(001)-oriented NaCl-type NpS surface, 10.8 Å thin film by DFT-r2SCAN → net magnetic moment 2.15 μB/atom
MgY3Cu8 (space group Cm), neutral Cu vacancy (site 1 of 4), 36-atom cell by DFT-r2SCAN → mean outward shift of the defect site's first shell of neighbours 0.065 Å, largest shift of a host atom 0.270 Å
InRh2Ta2 (space group I4/mmm) by HISS → calculated band gap 0.00 eV
Re6Cs4Se13 (space group C2/c), W dopant on a Re site (WRe) (site 2 of 3), 1/12 substitution by AM05 → calculated widest gap near the Fermi level 1.079 eV, calculated gap between filled and empty levels 0.000 eV
(010)-oriented CdAg2SiSSe3 surface (space group Cm), 12.2 Å thin film by MS0 (remark: doubtful: it includes the strain energy of another functional's geometry) → surface energy 0.34 J/m2
La2YSn (space group P4/mmm), Pb substituting for Sn, 12.5% Pb by DFT-r2SCAN → lattice constant a 4.863 Å, lattice constant c 5.205 Å, mean distance from the doped site to its 12 nearest neighbours 3.543 Å, change in volume per atom 0.231 %
(010)-oriented PdTeSe surface (space group P21/m), 9.8 Å thin film by HLE17 → work function 5.83 eV
(100)-oriented Pd2RhFe3 surface (space group Cmmm), 7.5 Å thin film by MS1 → density of states within about 0.2 eV of the Fermi level 0.729 states/eV per atom, spin polarisation near the Fermi level -60.42 %, largest spin moment on one atom 3.299 μB